| Compound | System | Method | Remark | Vertical charge transition level above the VBM of amorphous InGaZnO4 (charge +1 → 0) [eV] | E_relax after vertical transition (+1 → 0) [eV] | Vertical charge transition level above the VBM of amorphous InGaZnO4 (charge 0 → +1) [eV] | E_relax after vertical transition (0 → +1) [eV] | Configuration coordinate displacement ΔQ for the +1/0 transition [amu^½ Å] |
|---|---|---|---|---|---|---|---|---|
| near-interface oxygen vacancy in a-SiO2/a-InGaZnO4 | a-InGaZnO4 side, 1.2 Å from interface 2, site with 3 In nearest neighbors | HSE06 hybrid DFT | one site in one model; a metastable level; the glass itself may hold the carrier; this method missed its lab check; includes rebonding | 3.20 | 1.42 | 0.35 | 1.43 | 14.8 |